formula & case & method & remark & result \\
\hline
reaction Ni(dmap)2* → Ni(CH3N(CH3)CH2C(CH3)O)(dmap)* + H* on Al/Ni-terminated NiAl(110) precovered with 4.9 Al(CH3) per nm² & 1.64 nm² cell, dmap: 1-dimethylamino-2-propoxide & optB88-vdW//rev-vdW-DF2 & the same calculation in rev-vdW-DF2 missed its lab check on clean surfaces' barriers; close to its periodic image, so may depend on the cell's size; the barrier may be too high, as the path starts above the reactants' lowest state & reverse activation barrier from the separately adsorbed products 0.69 eV \\
loss of one H atom from adsorbed Si$_{2}$H$_{6}$ to the Ru(0001) surface, leaving SiH$_{3}$SiH$_{2}$* and H*, at a fluorine precoverage of 11.8 atoms per nm² & 1.02 nm² cell & RPBE//rev-vdW-DF2 & an adsorbed state may be short-lived; the barrier may be too high, as the path starts above the reactants' lowest state; an earlier saddle may be higher & reverse activation barrier from the separately adsorbed products 0.97 eV \\
elementary step Si$_{2}$H$_{6}$* → SiH$_{3}$SiH$_{2}$* + H* on the Si termination of Mo$_{3}$Si(110) at 7.4 nm⁻² Br precoverage & 1.35 nm² cell & optB88-vdW//rev-vdW-DF2 & the same calculation in rev-vdW-DF2 missed its lab check on clean surfaces' barriers; the layer rearranges into a higher form than its reference, and a lower one may exist; an adsorbed state may be short-lived & reverse activation barrier from the separately adsorbed products 0.72 eV \\
decomposition Si$_{3}$H$_{8}$* → SiH$_{3}$SiH$_{2}$* + SiH$_{3}$* at 0.6 iPr-dad nm⁻² precoverage on Ni/Si-terminated NiSi(111) & 1.54 nm² cell, iPr-dad: 1,4-diisopropyl-1,4-diazabutadiene & r²SCAN+rVV10//rev-vdW-DF2 & the same calculation in rev-vdW-DF2 missed its lab check on clean surfaces' barriers; a lower path, on which other bonds change too, may exist & reverse activation barrier from the separately adsorbed products 1.99 eV; transition-state energy relative to the gas-phase reactant -0.31 eV \\